r2SCAN+rVV10 run on 180° domain wall of (010) orientation in ZrO2 in its polar orthorhombic Pca2_1 structure, with the tetragonal pattern kept and the polar layers in register, at +2% biaxial strain across the polar axis finished: average length of the bonds formed by Zr within a ferroelectric domain = 2.181 Å, d_mean(Zr) at the domain wall = 2.201 Å, average Zr bond length at the saddle point of domain-wall motion = 2.241 Å